DFT results

r2SCAN on r2SCAN+rVV10 geometries run on bare CoSi₂(111) slab whose topmost trilayer is Si–Co–Si, surface Si atom (bonded to 3 Co and 2 Si, and to Cl of the adsorbate; level with the adsorbate-free surface's top heavy atom) beside reacted GaCl3 (split into Cl2Ga (on Co and Si) and Cl (on Co and Si)), 0.91 nm⁻² coverage (remark: other products may be lower) finished: Q_Bader of Si (ground state) = 0.91 e, Bader charge of Si with the core hole (hole charge included) = -0.03 e
r2SCAN on r2SCAN+rVV10 geometries run on clean Si(100)-p(2×2) with buckled dimers, surface Si atom (bonded to 3 Si, and to Si of the adsorbate; 0.4 Å below the adsorbate-free surface's top heavy atom) beside reacted SiH2(NEt2)2 (split into C4H12NSi (on Si) and C4H10N (on Si)), 0.42 nm⁻² coverage (remark: other products may be lower) finished: Q_Bader of Si (ground state) = 0.01 e, Bader charge of Si with the core hole (hole charge included) = -1.49 e
r2SCAN on r2SCAN+rVV10 geometries run on bare (0001) β-Si₃N₄, surface Si atom (bonded to 3 N, and to O of the adsorbate; 0.3 Å below the adsorbate-free surface's top heavy atom) beside reacted HCOOH (split into OH (on Si) and CHO (on N and Si)), 0.67 nm⁻² coverage (remark: the surface is metastable, as it has a lower form; other products may be lower) finished: Q_Bader of Si (ground state) = 3.08 e, Bader charge of Si with the core hole (hole charge included) = 3.07 e
r2SCAN run on interstitial Si in amorphous Ni₆₀Nb₄₀, initially placed in the largest voids and relaxed, averaged over sites (remark: a learned potential made the glass) finished: Bader charge of Si at the transition state of the easiest hop = 0.01 e, Bader volume of Si at the saddle point of the lowest-barrier hop = 13.0 Å^3, magnetic moment of Si at the easiest hop's saddle = 0 μ_B, nearest-neighbour distance of Si at the saddle point of the lowest-barrier hop = 2.19 Å
r2SCAN on r2SCAN+rVV10 geometries run on clean Cu₂O(111), Si atom (in C3H9Si; bonded to 3 C, and to O of the surface) of reacted SiMe3Cl (split into C3H9Si (on Cu and O) and Cl (on Cu)), 0.81 nm⁻² coverage (remark: another termination may be more stable; the surface is metastable, as it has a lower form; includes a rearrangement of the slab; other products may be lower) finished: Q_Bader of Si (ground state) = 2.88 e, Bader charge of Si with the core hole (hole charge included) = 2.18 e, core-hole-induced increase in the adsorbate's Bader electron count (overestimates CT) = 0.32
r2SCAN run on diniobium nitride (Nb₂N) [P3̄1m], Si hopping between interstitial positions finished: silicon Bader net charge in the minimum-energy state = -1.20 e
r2SCAN on r2SCAN+rVV10 geometries run on hydroxylated (001) face of monoclinic-phase HfO₂ bearing 7.6 bridging OH groups per square nanometer, Si atom (bonded to 4 Cl, and to O of the surface) of intact adsorbed SiCl4, 0.95 nm⁻² coverage finished: Q_Bader of Si (ground state) = 2.93 e, Bader charge of Si with the core hole (hole charge included) = 2.39 e, core-hole-induced increase in the adsorbate's Bader electron count (overestimates CT) = 0.31
r2SCAN on r2SCAN+rVV10 geometries run on amorphous SiO2 with 4.1 Si-CH3 per nm², surface Si atom (bonded to 4 O, and to F of the adsorbate; 3.3 Å below the adsorbate-free surface's top heavy atom) beside adsorbed atomic F, coverage 0.69 per nm² (remark: one small patch, and a learned potential made the glass; at best metastable, as a reacted form is lower) finished: Q_Bader of Si (ground state) = 3.27 e, Bader charge of Si with the core hole (hole charge included) = 3.52 e
r2SCAN on r2SCAN+rVV10 geometries run on Si₀.₅Ge₀.₅(100) with all dimers as OH–Si–Ge–H, alternating in orientation along the row, surface Si atom (bonded to Si and 2 Ge, and to C of the adsorbate; 1.5 Å below the adsorbate-free surface's top heavy atom) beside reacted AlMe3 (split into C2H7AlO (with OH from the slab, with no bond to the surface) and CH3 (on Si)), 0.82 nm⁻² coverage (remark: one random arrangement of the alloy; other products may be lower) finished: Q_Bader of Si (ground state) = 0.98 e, Bader charge of Si with the core hole (hole charge included) = -0.24 e
r2SCAN on r2SCAN+rVV10 geometries run on clean Ge(100)-p(2×2) with buckled dimers, Si atom (in C4H12NSi; bonded to 2 H and N, and to Ge of the surface) of the adsorbed product of the step SiH2(NEt2)2 → SiH2(NEt2)* + NEt2*, 0.78 nm⁻² coverage (remark: the product may have lower forms) finished: Q_Bader of Si (ground state) = 2.29 e, Bader charge of Si with the core hole (hole charge included) = 1.50 e, core-hole-induced increase in the adsorbate's Bader electron count (overestimates CT) = 0.73
r2SCAN run on 4H-silicon carbide, point defect Al_{C}, 4H polytype, charge -1, on the C site with 4 Si at 1.89 Å, atom: Si with 3 C at 1.89 Å and 1 Al at 2.18 Å, 2.2 Å from the defect (remark: metastable, as the same atoms form a lower defect) finished: QTAIM atomic charge of Si in the ground state = 1.42 e, defect-induced change in the Bader charge on silicon = -1.31 e
r2SCAN on r2SCAN+rVV10 geometries run on clean TiN(100), Si atom (bonded to 4 O, and to N of the surface) of intact adsorbed Si(OEt)4, 0.86 nm⁻² coverage (remark: the hole is probably overscreened in this small cell) finished: Bader charge of Si with the core hole (hole charge included) = 2.94 e, core-hole-induced increase in the adsorbate's Bader electron count (overestimates CT) = 0.87